Calculated properties

Task: estimate the DFT-HSE06 result for CsAcTeSe in R3m.
Answer: calculated VBM–CBM gap 2.76 eV

Q: What does DFT-PBEsol give for MgTe in Fm$\bar{3}$m (biaxial ε$_{∥}$ = +4.5%, (111) plane) (remark: without LO-TO splitting)?
A: The highest optical phonon frequency at Γ is 124 cm-1.
When unstrained MgTe (phase not stated) is measured, the zone-centre TO phonon is 235 cm⁻¹ (300 K, Raman spectroscopy).